trigonal Zr2SbI2 [#164] | PBE | ρ_calc 5.46 g/cm^3 | decomposition energy ΔE_d (compound minus competing phases) 139 meV/atom | atomization energy per atom 4.25 eV per atom | total DOS at the Fermi energy 0.43 per eV per atom
tetragonal Y2O2Se (yttrium oxyselenide) [#139] | r2SCAN | electronic dielectric constant 5.52 | minimum optical phonon frequency at q = 0 53 cm-1 | highest phonon frequency at Γ with the non-analytical term correction 596 cm-1